Within r2SCAN, ReO3-type aluminium trifluoride(110) surface (outermost layer half a plane of F, subsurface AlF) is found to have an outward relaxation of surface F atoms relative to the slab center of 0.20 angstrom.
UMn2Si2(001) surface (I4/mmm, #139) (outermost layer half a plane of U, subsurface Si) was studied in r2SCAN, where its outward relaxation of surface U atoms relative to the slab center equals -0.36 angstrom.
Ba3Mn2IrO9(10-11) surface (R-3m, #166) (outermost layer half a plane of BaO, subsurface Ba) was studied in r2SCAN, where its outward relaxation of surface Ba atoms relative to the slab center equals -0.22 angstrom and its outward relaxation of surface O atoms relative to the slab center equals -0.22 angstrom.
Within r2SCAN, Mg2NiIr5B2(110) surface (P4/mbm, #127) (outermost layer half a plane of Ni, subsurface MgIr2) is found to have an outward relaxation of surface Ni atoms relative to the slab center of -0.07 angstrom.